formula, case, method, remark, result
wurtzite AlN with 2.08% Li and 4.17% Ti on the cation sublattice, "0 GPa, Al45Ti2LiN48 quasirandom supercell, single configuration, one polar domain", GGA-PBEsol, the same calculation in r2SCAN+rVV10 missed its lab check, "piezoelectric coefficient d33 7.4 pm/V; piezoelectric coefficient d31 -2.9 pm/V; piezoelectric coefficient d15 -3.0 pm/V; effective d33,f of a film clamped by its substrate, along c 5.39 pm/V"
"HfO2:Cd (Pca2₁, 3.12% cation-site substitution, 1.56% of O sites vacant for charge balance)", "fully relaxed, one Hf31CdO63 special quasirandom structure (SQS), single-domain, x_1 along the long axis and x_3 along P, with P referenced to fluorite", r²SCAN, not checked against measurements, "piezoelectric coefficient d33 -1.3 pm/V; piezoelectric coefficient d31 -3.2 pm/V; piezoelectric coefficient d32 -2.0 pm/V; piezoelectric coefficient d15 -2.9 pm/V; piezoelectric coefficient d24 6.4 pm/V; effective d33,f of a film clamped by its substrate, along c -2.84 pm/V"
"AlN (wurtzite, P6_3mc)", "stress-free, single domain", r2SCAN+rVV10, -, "piezoelectric coefficient d33 5.1 pm/V; piezoelectric coefficient d31 -2.1 pm/V; piezoelectric coefficient d15 -2.6 pm/V; effective d33,f of a film clamped by its substrate, along c 3.92 pm/V"
wurtzite-type AlN containing 4.17 at.% substitutional arsenic on an anion basis, "Al48N46As2 supercell, cell relaxed to zero stress, no domain walls", r2SCAN+rVV10, this method missed its lab check, "piezoelectric coefficient d33 4.8 pm/V; piezoelectric coefficient d31 -1.9 pm/V; piezoelectric coefficient d15 -2.6 pm/V; effective d33,f of a film clamped by its substrate, along c 3.78 pm/V"
polar orthorhombic (Pca21) Hf0.5Zr0.5O2 with Y on 6.25% of the cation sites and F on 3.12% of the anion sites, "stress-free, one quasi-random Hf15Zr15Y2O62F2 cell, single domain, axis 1 the long one and 3 along the polarization as counted from fluorite", r²SCAN, not checked against measurements, "piezoelectric coefficient d33 -1.7 pm/V; piezoelectric coefficient d31 -3.5 pm/V; piezoelectric coefficient d32 -2.3 pm/V; piezoelectric coefficient d15 -3.5 pm/V; piezoelectric coefficient d24 7.4 pm/V; effective d33,f of a film clamped by its substrate, along c -3.42 pm/V"
wurtzite GaN doped with 25% Er on the cation sites, "0 GPa, Ga36Er12N48 quasirandom supercell, single configuration, one polar domain", GGA-PBEsol, the same calculation in r2SCAN+rVV10 missed its lab check, "piezoelectric coefficient d33 11.1 pm/V; piezoelectric coefficient d31 -4.8 pm/V; piezoelectric coefficient d15 -4.4 pm/V; effective d33,f of a film clamped by its substrate, along c 6.54 pm/V"
cation-codoped polar orthorhombic HfO2 containing Sc (12.5% of cation sites) and Ta (12.5% of cation sites), "fully relaxed, one Hf24Sc4Ta4O64 special quasirandom structure (SQS), single-domain, x_1 along the long axis and x_3 along P, with P referenced to fluorite", DFT-LDA, not checked against measurements, "piezoelectric coefficient d33 -2.4 pm/V; piezoelectric coefficient d31 -2.1 pm/V; piezoelectric coefficient d32 -1.8 pm/V; piezoelectric coefficient d15 -2.3 pm/V; piezoelectric coefficient d24 7.5 pm/V; effective d33,f of a film clamped by its substrate, along c -3.66 pm/V"
Pca21-phase ZrO2 doped with 6.25% Gd and 3.12% Ce (cation-site basis) and containing 1.56% compensating O vacancies (O-site basis), "fully relaxed, one Zr29Gd2CeO63 special quasirandom structure (SQS), single-domain, x_1 along the long axis and x_3 along P, with P referenced to fluorite", DFT-LDA, not checked against measurements, "piezoelectric coefficient d33 -3.5 pm/V; piezoelectric coefficient d31 1.7 pm/V; piezoelectric coefficient d32 -3.7 pm/V; piezoelectric coefficient d15 0.1 pm/V; piezoelectric coefficient d24 11.0 pm/V; effective d33,f of a film clamped by its substrate, along c -4.23 pm/V"
wurtzite AlN with 12.5% Be and 12.5% Ge on the cation sublattice, "0 GPa, Al36Be6Ge6N48 quasirandom supercell, single configuration, one polar domain", GGA-PBEsol, the same calculation in r2SCAN+rVV10 missed its lab check, "piezoelectric coefficient d33 5.1 pm/V; piezoelectric coefficient d31 -2.1 pm/V; piezoelectric coefficient d15 -2.8 pm/V; effective d33,f of a film clamped by its substrate, along c 3.90 pm/V"
polar orthorhombic (Pca21) ZrO2 with Cd on 9.38% of the cation sites and compensating vacancies on 4.69% of the O sites, "stress-free, one quasi-random Zr29Cd3O61 cell, single domain, axis 1 the long one and 3 along the polarization as counted from fluorite", r²SCAN, not checked against measurements; the polar phase is strongly distorted, "piezoelectric coefficient d33 2.6 pm/V; piezoelectric coefficient d31 4.1 pm/V; piezoelectric coefficient d32 -4.6 pm/V; piezoelectric coefficient d15 6.9 pm/V; piezoelectric coefficient d24 13.1 pm/V; effective d33,f of a film clamped by its substrate, along c 1.93 pm/V"
wurtzite AlN with Nd on 33.3% of the cation sites, "stress-free, one quasi-random Al32Nd16N48 cell, single domain", HSE, the same calculation in r2SCAN+rVV10 missed its lab check, "piezoelectric coefficient d33 12.5 pm/V; piezoelectric coefficient d31 -6.6 pm/V; piezoelectric coefficient d15 -10.8 pm/V; effective d33,f of a film clamped by its substrate, along c 6.41 pm/V"
"scandium-doped wurtzite GaN, 50% of cation sites, column-ordered along the c direction", "Ga24Sc24N48 supercell, cell relaxed to zero stress, no domain walls", r²SCAN, the same calculation in r2SCAN+rVV10 missed its lab check, "piezoelectric coefficient d33 24.4 pm/V; piezoelectric coefficient d31 -8.9 pm/V; piezoelectric coefficient d15 -2.4 pm/V; effective d33,f of a film clamped by its substrate, along c 12.08 pm/V"
wurtzite GaN with 33.3% Ca and 16.7% Ta on the cation sublattice, "0 GPa, Ga24Ca16Ta8N48 quasirandom supercell, single configuration, one polar domain", HSE, "the same calculation in r2SCAN+rVV10 missed its lab check; uncertain, as one strain is very soft; functionals disagree widely", piezoelectric coefficient d33 1.8 pm/V
Pca21-phase HfO2 doped with 3.12% Gd and 3.12% Sc (cation-site basis) and containing 1.56% compensating O vacancies (O-site basis), "fully relaxed, one Hf30GdScO63 special quasirandom structure (SQS), single-domain, x_1 along the long axis and x_3 along P, with P referenced to fluorite", GGA-PBEsol, not checked against measurements, "piezoelectric coefficient d33 -1.9 pm/V; piezoelectric coefficient d31 -2.3 pm/V; piezoelectric coefficient d32 -1.7 pm/V; piezoelectric coefficient d15 -2.3 pm/V; piezoelectric coefficient d24 8.0 pm/V; effective d33,f of a film clamped by its substrate, along c -3.25 pm/V"
wurtzite Al0.67Sc0.33N with Ca on 4.17% of the cation sites and Ti on 4.17% of the cation sites, "stress-free, one quasi-random Al28Sc16Ti2Ca2N48 cell, single domain", HSE, the same calculation in r2SCAN+rVV10 missed its lab check, "piezoelectric coefficient d33 26.6 pm/V; piezoelectric coefficient d31 -9.5 pm/V; piezoelectric coefficient d15 -2.4 pm/V; effective d33,f of a film clamped by its substrate, along c 13.44 pm/V"
"ZrO2:K (Pca2₁, 6.25% cation-site substitution, 4.69% of O sites vacant for charge balance)", "fully relaxed, one Zr30K2O61 special quasirandom structure (SQS), single-domain, x_1 along the long axis and x_3 along P, with P referenced to fluorite", r²SCAN, not checked against measurements; a more distorted form of the stress-free polar phase is lower, "piezoelectric coefficient d33 -1.0 pm/V; piezoelectric coefficient d31 -2.4 pm/V; piezoelectric coefficient d32 -4.7 pm/V; piezoelectric coefficient d15 -3.6 pm/V; piezoelectric coefficient d24 6.7 pm/V; effective d33,f of a film clamped by its substrate, along c -3.36 pm/V"
"polar HfO2 (Pca2_1, No. 29) with 12.5% overall cation-site Al occupancy built up by successively filling adjacent cation layers parallel to the bc plane and 3.12% of the O positions left empty to compensate", "stress-free Hf28Al4O62 cell, monodomain, 1 = long axis, 3 = polarization direction with fluorite as the nonpolar reference", r2SCAN+rVV10, "not checked against measurements; uncertain, as one strain is very soft", piezoelectric coefficient d33 -4.4 pm/V; piezoelectric coefficient d31 -5.9 pm/V; piezoelectric coefficient d32 -1.0 pm/V; piezoelectric coefficient d15 -5.1 pm/V; piezoelectric coefficient d24 7.1 pm/V
wurtzite AlN doped with 33.3% Y on the cation sites, "0 GPa, Al32Y16N48 quasirandom supercell, single configuration, one polar domain", DFT-LDA, the same calculation in r2SCAN+rVV10 missed its lab check, "piezoelectric coefficient d33 21.1 pm/V; piezoelectric coefficient d31 -9.0 pm/V; piezoelectric coefficient d15 -5.9 pm/V; effective d33,f of a film clamped by its substrate, along c 10.60 pm/V"
polar orthorhombic (Pca21) ZrO2 with S on 3.12% of the anion sites, "stress-free Zr32O62S2 cell, monodomain, 1 = long axis, 3 = polarization direction with fluorite as the nonpolar reference", HSE, not checked against measurements, "piezoelectric coefficient d33 -2.3 pm/V; piezoelectric coefficient d31 -3.5 pm/V; piezoelectric coefficient d32 -3.0 pm/V; piezoelectric coefficient d15 -3.6 pm/V; piezoelectric coefficient d24 8.5 pm/V; effective d33,f of a film clamped by its substrate, along c -4.30 pm/V"
wurtzite AlN with 16.7% Ca and 16.7% Zr on the cation sublattice, "0 GPa, Al32Ca8Zr8N48 quasirandom supercell, single configuration, one polar domain", r2SCAN+rVV10, this method missed its lab check, "piezoelectric coefficient d33 14.6 pm/V; piezoelectric coefficient d31 -6.1 pm/V; piezoelectric coefficient d15 -4.2 pm/V; effective d33,f of a film clamped by its substrate, along c 8.17 pm/V"
polar orthorhombic (Pca21) Hf0.25Zr0.75O2 with Sr on 3.12% of the cation sites and compensating vacancies on 1.56% of the O sites, "stress-free, one quasi-random Zr24Hf7SrO63 cell, single domain, axis 1 the long one and 3 along the polarization as counted from fluorite", r2SCAN+rVV10, not checked against measurements, "piezoelectric coefficient d33 -2.6 pm/V; piezoelectric coefficient d31 -1.9 pm/V; piezoelectric coefficient d32 -3.5 pm/V; piezoelectric coefficient d15 -2.9 pm/V; piezoelectric coefficient d24 7.3 pm/V; effective d33,f of a film clamped by its substrate, along c -4.31 pm/V"
"ZnO (wurtzite), La content 8.33% of cation sites, compensating cation vacancies 4.17% of cation sites", "0 GPa, Zn42La4O48 quasirandom supercell, single configuration, one polar domain", GGA-PBEsol, the same calculation in r2SCAN+rVV10 missed its lab check, "piezoelectric coefficient d33 11.3 pm/V; piezoelectric coefficient d31 -5.5 pm/V; piezoelectric coefficient d15 -9.9 pm/V; effective d33,f of a film clamped by its substrate, along c 6.15 pm/V"
wurtzite GaN with 25% Be and 25% Hf on the cation sublattice, "0 GPa, Ga24Be12Hf12N48 quasirandom supercell, single configuration, one polar domain", DFT-LDA, the same calculation in r2SCAN+rVV10 missed its lab check, "piezoelectric coefficient d33 10.7 pm/V; piezoelectric coefficient d31 -4.3 pm/V; piezoelectric coefficient d15 -1.9 pm/V; effective d33,f of a film clamped by its substrate, along c 6.55 pm/V"
wurtzite AlN with Mg on 8.33% of the cation sites and O on 8.33% of the anion sites, "stress-free, one quasi-random Al44Mg4N44O4 cell, single domain", r²SCAN, the same calculation in r2SCAN+rVV10 missed its lab check, "piezoelectric coefficient d33 5.9 pm/V; piezoelectric coefficient d31 -2.4 pm/V; piezoelectric coefficient d15 -2.7 pm/V; effective d33,f of a film clamped by its substrate, along c 4.45 pm/V"